DFT results

r²SCAN run on Cu₉In₂Mg (space group R-3m) finished: PDOS(EF) of copper 3d orbitals per eV per atom of Cu = 0.11, PDOS(EF) of indium 5s orbitals per eV per atom of In = 0.12, PDOS(EF) of indium 5p orbitals per eV per atom of In = 0.54
r²SCAN run on CrFe₄Ta (space group P-3m1) finished: PDOS(EF) of tantalum 5d orbitals per eV per atom of Ta = 1.53, PDOS(EF) of chromium 3d orbitals per eV per atom of Cr = 0.46, PDOS(EF) of iron 3d orbitals per eV per atom of Fe = 0.58
r²SCAN run on Co₄Mn₅Ru (space group P4/mmm) finished: PDOS(EF) of manganese 3d orbitals per eV per atom of Mn = 0.56, PDOS(EF) of cobalt 3d orbitals per eV per atom of Co = 0.60, PDOS(EF) of ruthenium 4d orbitals per eV per atom of Ru = 0.79
r2SCAN+rVV10 run on NpPd₂Rb₂Te₄ (space group C2/m) finished: PDOS(EF) of palladium 4d orbitals per eV per atom of Pd = 0.61, PDOS(EF) of neptunium 6d orbitals per eV per atom of Np = 0.12, PDOS(EF) of neptunium 5f orbitals per eV per atom of Np = 0.56, PDOS(EF) of tellurium 5s orbitals per eV per atom of Te = 0.013, PDOS(EF) of tellurium 5p orbitals per eV per atom of Te = 0.49
r²SCAN run on CaLaMgIn (space group F-43m) finished: PDOS(EF) of calcium 3d orbitals per eV per atom of Ca = 0.39, PDOS(EF) of lanthanum 5d orbitals per eV per atom of La = 0.76, PDOS(EF) of lanthanum 4f orbitals per eV per atom of La = 0.082, PDOS(EF) of indium 5s orbitals per eV per atom of In = 0.020, PDOS(EF) of indium 5p orbitals per eV per atom of In = 0.13
r²SCAN run on Al₂GaNi₃ (space group P4/mmm) finished: PDOS(EF) of nickel 3d orbitals per eV per atom of Ni = 0.48, PDOS(EF) of gallium 4s orbitals per eV per atom of Ga = 0.048, PDOS(EF) of gallium 4p orbitals per eV per atom of Ga = 0.25, PDOS(EF) of aluminum 3p orbitals per eV per atom of Al = 0.23
r²SCAN run on Ca₄Ga₃Mg (space group P4/mmm) finished: PDOS(EF) of calcium 3d orbitals per eV per atom of Ca = 0.40, PDOS(EF) of gallium 4s orbitals per eV per atom of Ga = 0.039, PDOS(EF) of gallium 4p orbitals per eV per atom of Ga = 0.62
r²SCAN run on GaNi₄Sn (space group Pmc2₁) finished: PDOS(EF) of nickel 3d orbitals per eV per atom of Ni = 0.38, PDOS(EF) of gallium 4s orbitals per eV per atom of Ga = 0.034, PDOS(EF) of gallium 4p orbitals per eV per atom of Ga = 0.14, PDOS(EF) of tin 5s orbitals per eV per atom of Sn = 0.021, PDOS(EF) of tin 5p orbitals per eV per atom of Sn = 0.21
r²SCAN run on NbH (space group Cccm) finished: PDOS(EF) of niobium 4d orbitals per eV per atom of Nb = 0.45, PDOS(EF) of hydrogen 1s orbitals per eV per atom of H = 0.002
r²SCAN run on As₄HfNi₂Pd₂Ti₂ (space group Pm) finished: PDOS(EF) of hafnium 5d orbitals per eV per atom of Hf = 0.21, PDOS(EF) of titanium 3d orbitals per eV per atom of Ti = 0.40, PDOS(EF) of nickel 3d orbitals per eV per atom of Ni = 0.14, PDOS(EF) of palladium 4d orbitals per eV per atom of Pd = 0.082, PDOS(EF) of arsenic 4s orbitals per eV per atom of As = 0.004, PDOS(EF) of arsenic 4p orbitals per eV per atom of As = 0.062
r²SCAN run on In₂Pd₃Sb₂ (space group P2₁/c) finished: PDOS(EF) of palladium 4d orbitals per eV per atom of Pd = 0.17, PDOS(EF) of indium 5s orbitals per eV per atom of In = 0.079, PDOS(EF) of indium 5p orbitals per eV per atom of In = 0.23, PDOS(EF) of antimony 5s orbitals per eV per atom of Sb = 0.031, PDOS(EF) of antimony 5p orbitals per eV per atom of Sb = 0.44
r²SCAN run on AuMg₂Ni₂Zn₅ (space group P4/mbm) finished: PDOS(EF) of nickel 3d orbitals per eV per atom of Ni = 0.46, PDOS(EF) of gold 5d orbitals per eV per atom of Au = 0.065, PDOS(EF) of zinc 3d orbitals per eV per atom of Zn = 0.008
r²SCAN run on Sc3Zr3MnTe2 (space group P-62m) finished: PDOS(EF) of scandium 3d orbitals per eV per atom of Sc = 0.77, PDOS(EF) of zirconium 4d orbitals per eV per atom of Zr = 0.77, PDOS(EF) of manganese 3d orbitals per eV per atom of Mn = 0.42, PDOS(EF) of tellurium 5s orbitals per eV per atom of Te = 0.003, PDOS(EF) of tellurium 5p orbitals per eV per atom of Te = 0.045
r²SCAN run on Nb₅RhW₄ (space group P4/mmm) finished: PDOS(EF) of niobium 4d orbitals per eV per atom of Nb = 0.44, PDOS(EF) of tungsten 5d orbitals per eV per atom of W = 0.49, PDOS(EF) of rhodium 4d orbitals per eV per atom of Rh = 0.58
r²SCAN run on CoIn₃Sc₈ (space group P6₃mc) finished: PDOS(EF) of scandium 3d orbitals per eV per atom of Sc = 0.24, PDOS(EF) of cobalt 3d orbitals per eV per atom of Co = 0.11, PDOS(EF) of indium 5s orbitals per eV per atom of In = 0.004, PDOS(EF) of indium 5p orbitals per eV per atom of In = 0.065
r²SCAN run on CuLaZn₃ (space group Cmcm) finished: PDOS(EF) of lanthanum 5d orbitals per eV per atom of La = 1.47, PDOS(EF) of lanthanum 4f orbitals per eV per atom of La = 0.12, PDOS(EF) of copper 3d orbitals per eV per atom of Cu = 0.093, PDOS(EF) of zinc 3d orbitals per eV per atom of Zn = 0.010
r2SCAN+rVV10 run on AlBa₂S₄ (space group P2₁/m) finished: PDOS(EF) of barium 5d orbitals per eV per atom of Ba = 0.009, PDOS(EF) of aluminum 3p orbitals per eV per atom of Al = 0.008, PDOS(EF) of sulfur 3p orbitals per eV per atom of S = 0.12
r²SCAN run on Au₆HfY₂ (space group C2/m) finished: PDOS(EF) of yttrium 4d orbitals per eV per atom of Y = 0.57, PDOS(EF) of hafnium 5d orbitals per eV per atom of Hf = 0.72, PDOS(EF) of gold 5d orbitals per eV per atom of Au = 0.049
r²SCAN run on Cu₂Ni₆Pt (space group C2/m) finished: PDOS(EF) of nickel 3d orbitals per eV per atom of Ni = 1.15, PDOS(EF) of platinum 5d orbitals per eV per atom of Pt = 0.60, PDOS(EF) of copper 3d orbitals per eV per atom of Cu = 0.27
r²SCAN run on Ge₂Rh₂U (space group I4/mmm) finished: PDOS(EF) of uranium 6d orbitals per eV per atom of U = 0.59, PDOS(EF) of uranium 5f orbitals per eV per atom of U = 0.90, PDOS(EF) of rhodium 4d orbitals per eV per atom of Rh = 0.72, PDOS(EF) of germanium 4s orbitals per eV per atom of Ge = 0.016, PDOS(EF) of germanium 4p orbitals per eV per atom of Ge = 0.25
r²SCAN run on Ag₉Mg₃Y₂ (space group C222) finished: PDOS(EF) of yttrium 4d orbitals per eV per atom of Y = 1.29, PDOS(EF) of silver 4d orbitals per eV per atom of Ag = 0.041
r2SCAN+rVV10 run on CTe₄Y₅ (space group I4) finished: PDOS(EF) of yttrium 4d orbitals per eV per atom of Y = 1.06, PDOS(EF) of carbon 2p orbitals per eV per atom of C = 0.074, PDOS(EF) of tellurium 5s orbitals per eV per atom of Te = 0.011, PDOS(EF) of tellurium 5p orbitals per eV per atom of Te = 0.078
r²SCAN run on Ca₂Ga₅Zn₁₂ (space group R-3m) finished: PDOS(EF) of calcium 3d orbitals per eV per atom of Ca = 0.27, PDOS(EF) of zinc 3d orbitals per eV per atom of Zn = 0.007, PDOS(EF) of gallium 4s orbitals per eV per atom of Ga = 0.069, PDOS(EF) of gallium 4p orbitals per eV per atom of Ga = 0.19
r²SCAN run on Ga₂In₃ (space group P4/mbm) finished: PDOS(EF) of indium 5s orbitals per eV per atom of In = 0.13, PDOS(EF) of indium 5p orbitals per eV per atom of In = 0.28, PDOS(EF) of gallium 4s orbitals per eV per atom of Ga = 0.10, PDOS(EF) of gallium 4p orbitals per eV per atom of Ga = 0.30
r²SCAN run on CoNi₁₂V₃ (space group P4/mmm) finished: PDOS(EF) of vanadium 3d orbitals per eV per atom of V = 1.46, PDOS(EF) of cobalt 3d orbitals per eV per atom of Co = 0.84, PDOS(EF) of nickel 3d orbitals per eV per atom of Ni = 0.40
r²SCAN run on Al₂Ga₉Mg (space group P4/mmm) finished: PDOS(EF) of gallium 4s orbitals per eV per atom of Ga = 0.12, PDOS(EF) of gallium 4p orbitals per eV per atom of Ga = 0.26, PDOS(EF) of aluminum 3p orbitals per eV per atom of Al = 0.22
r²SCAN run on Ba₂Pt (space group Fm-3m) finished: PDOS(EF) of barium 5d orbitals per eV per atom of Ba = 0.58, PDOS(EF) of platinum 5d orbitals per eV per atom of Pt = 0.082
r²SCAN run on BSbTa₂ (space group P6₃/mmc) finished: PDOS(EF) of tantalum 5d orbitals per eV per atom of Ta = 0.33, PDOS(EF) of boron 2p orbitals per eV per atom of B = 0.10, PDOS(EF) of antimony 5s orbitals per eV per atom of Sb = 0.019, PDOS(EF) of antimony 5p orbitals per eV per atom of Sb = 0.27
r²SCAN run on P₃V (space group Imm2) finished: PDOS(EF) of vanadium 3d orbitals per eV per atom of V = 0.20, PDOS(EF) of phosphorus 3p orbitals per eV per atom of P = 0.018
r²SCAN run on HfSc₅Zr₂ (space group Pbam) finished: PDOS(EF) of scandium 3d orbitals per eV per atom of Sc = 0.96, PDOS(EF) of hafnium 5d orbitals per eV per atom of Hf = 0.72, PDOS(EF) of zirconium 4d orbitals per eV per atom of Zr = 1.55
r²SCAN run on BaIn₂IrMg (space group P4/mmm) finished: PDOS(EF) of barium 5d orbitals per eV per atom of Ba = 0.94, PDOS(EF) of iridium 5d orbitals per eV per atom of Ir = 0.48, PDOS(EF) of indium 5s orbitals per eV per atom of In = 0.015, PDOS(EF) of indium 5p orbitals per eV per atom of In = 0.31
r²SCAN run on Au₂Gd₅Sb (space group I4/mcm) finished: PDOS(EF) of gadolinium 5d orbitals per eV per atom of Gd = 1.11, PDOS(EF) of gadolinium 4f orbitals per eV per atom of Gd = 0.033, PDOS(EF) of gold 5d orbitals per eV per atom of Au = 0.090, PDOS(EF) of antimony 5s orbitals per eV per atom of Sb = 0.024, PDOS(EF) of antimony 5p orbitals per eV per atom of Sb = 0.16